First-principles data

Within DFT (LDA), neutral v(As) in Zr5Bi3As (P63/mcm) (simulation box of 36 atoms) is found to have a density of electronic states g(E) within roughly 0.4 eV on either side of the Fermi level of 0.623 states/eV per atom.
Within r²SCAN+rVV10, SbNbS4 (P-6m2) is found to have a density of electronic states g(E) within roughly 0.4 eV on either side of the Fermi level of 0.524 states/eV per atom.
Within DFT-PBE, HfNbW2O8 (Pmmm) is found to have a density of electronic states g(E) within roughly 0.4 eV on either side of the Fermi level of 0.489 states/eV per atom.
Sb(Se) in MoReS3Se (P3m1) (-3% (0001) epitaxial strain, dopant fraction 1/4) was studied in DFT (LDA), where its density of electronic states g(E) within roughly 0.4 eV on either side of the Fermi level equals 0.221 states/eV per atom.
Sn(In) in Sr2Pd2In (P-1) (1 in every 6 substituted) was studied in DFT-r2SCAN, where its density of electronic states g(E) within roughly 0.4 eV on either side of the Fermi level equals 0.431 states/eV per atom.
AlB2-type vanadium diboride was studied in DFT-PBE, where its density of electronic states g(E) within roughly 0.4 eV on either side of the Fermi level equals 0.386 states/eV per atom.
Within optB88-vdW, Bi(Sb) in pyrite-type gold diantimonide (1 in every 16 substituted) is found to have a density of electronic states g(E) within roughly 0.4 eV on either side of the Fermi level of 0.430 states/eV per atom.
Neutral v(Pb) in Au2PbP2 (Cmcm) (simulation box of 30 atoms) was studied in DFT-PBE, where its density of electronic states g(E) within roughly 0.4 eV on either side of the Fermi level equals 0.343 states/eV per atom.
Within DFT-PBE, Hf(Mn) in Mn6FeCu (Pm-3) (16.7% Hf substitution) is found to have a density of electronic states g(E) within roughly 0.4 eV on either side of the Fermi level of 1.334 states/eV per atom, a DOS spin polarization near EF of 2.55 %, a total spin magnetic moment of the cell of 4.019 μ_B and a maximum atom-resolved spin moment of 1.245 μ_B.
Within vdW-DF-C09, neutral Si(Nb) in NbSiC2 (P63mc) (simulation box of 32 atoms) is found to have a density of electronic states g(E) within roughly 0.4 eV on either side of the Fermi level of 0.365 states/eV per atom.
Within DFT-r2SCAN, Sb(Te) (site 1 of 8) in ordered W0.25Mo0.75Te2 (Pm) (12.5% Sb substitution) is found to have a density of electronic states g(E) within roughly 0.4 eV on either side of the Fermi level of 0.292 states/eV per atom.
Within DFT-PBE, Cu(Ni) in CoNi2Si6 (P-3m1) (12.5% Cu substitution) is found to have a density of electronic states g(E) within roughly 0.4 eV on either side of the Fermi level of 0.238 states/eV per atom.
Within vdW-DF-C09, ordered Si1.5Ge0.5C (C2) is found to have a density of electronic states g(E) within roughly 0.4 eV on either side of the Fermi level of 0.192 states/eV per atom.
Within DFT-PBE, AgRh (P4/mmm) is found to have a density of electronic states g(E) within roughly 0.4 eV on either side of the Fermi level of 1.288 states/eV per atom, a DOS spin polarization near EF of -21.53 % and a maximum atom-resolved spin moment of 0.527 μ_B.
Cd(Al) (site 1 of 2) in C14 zirconium dialuminide (1 in every 24 substituted) was studied in revTPSS, where its density of electronic states g(E) within roughly 0.4 eV on either side of the Fermi level equals 0.412 states/eV per atom.
Within DFT-PBE, Cu3Zr2Zn (P-3m1) is found to have a density of electronic states g(E) within roughly 0.4 eV on either side of the Fermi level of 0.644 states/eV per atom.
Within rev-vdW-DF2, a neutral N vacancy (next to 1 Hf and 5 Ti) in HfTi3N4 (Cmmm) (32-atom cell) is found to have a density of electronic states g(E) within roughly 0.4 eV on either side of the Fermi level of 0.402 states/eV per atom.
Within rev-vdW-DF2, a neutral Se vacancy (site 1 of 3) in NbWSe3Te (P3m1) (24-atom cell) (remark: doubtful) is found to have a density of electronic states g(E) within roughly 0.4 eV on either side of the Fermi level of 0.291 states/eV per atom.
Within WC, neutral v(Te) in InAlCTe (R3m) (simulation box of 28 atoms) is found to have a density of electronic states g(E) within roughly 0.4 eV on either side of the Fermi level of 0.212 states/eV per atom.
Within r²SCAN+D4, La3In4Cl (I4/mcm) is found to have a density of electronic states g(E) within roughly 0.4 eV on either side of the Fermi level of 0.365 states/eV per atom.
Pd12InPb3 (Im-3m) was studied in DFT-PBEsol (remark: doubtful), where its density of electronic states g(E) within roughly 0.4 eV on either side of the Fermi level equals 0.401 states/eV per atom.
WN (tungsten mononitride) (P63/mmc) was studied in DFT-PBE, where its density of electronic states g(E) within roughly 0.4 eV on either side of the Fermi level equals 0.344 states/eV per atom.
As(Ge) in GeSi4C (P3m1) (at a (0001) biaxial strain of -2% (ordered structure's axes), site fraction 1/4) was studied in DFT-PBE, where its density of electronic states g(E) within roughly 0.4 eV on either side of the Fermi level equals 0.175 states/eV per atom.
Bi3Fe2NiS8 (R3m) was studied in PW91 (remark: doubtful), where its density of electronic states g(E) within roughly 0.4 eV on either side of the Fermi level equals 0.678 states/eV per atom, its DOS spin polarization near EF equals -6.20 % and its maximum atom-resolved spin moment equals 3.134 μ_B.
Y(Hf) in HfZrC (Pmn21) (1 in every 8 substituted) was studied in DFT (LDA), where its density of electronic states g(E) within roughly 0.4 eV on either side of the Fermi level equals 0.692 states/eV per atom.
Within DFT-PBE, ordered Ga0.5In0.5P (C2/m) is found to have a density of electronic states g(E) within roughly 0.4 eV on either side of the Fermi level of 0.466 states/eV per atom.
Ta(Zr) in Zr2TiSe6 (C2/m) (1 in every 6 substituted) was studied in rev-vdW-DF2, where its density of electronic states g(E) within roughly 0.4 eV on either side of the Fermi level equals 0.336 states/eV per atom.
Neutral B(i) in MoN (molybdenum mononitride) (P63/mmc) (simulation box of 32 atoms) was studied in DFT-PBEsol, where its density of electronic states g(E) within roughly 0.4 eV on either side of the Fermi level equals 0.360 states/eV per atom.
InGaSbBi (R3m) was studied in DFT-PBEsol, where its density of electronic states g(E) within roughly 0.4 eV on either side of the Fermi level equals 0.123 states/eV per atom.
Within AM05, Al2InB3Sb6 (Cm) is found to have a density of electronic states g(E) within roughly 0.4 eV on either side of the Fermi level of 0.112 states/eV per atom.
As(Ge) in Ge (germanium) (Ia-3) (1 in every 32 substituted) was studied in DFT-r2SCAN, where its density of electronic states g(E) within roughly 0.4 eV on either side of the Fermi level equals 0.236 states/eV per atom.
Sr3CdIrO6 (R-3c) was studied in DFT-r2SCAN (remark: doubtful), where its density of electronic states g(E) within roughly 0.4 eV on either side of the Fermi level equals 0.295 states/eV per atom and its DOS spin polarization near EF equals -71.06 %.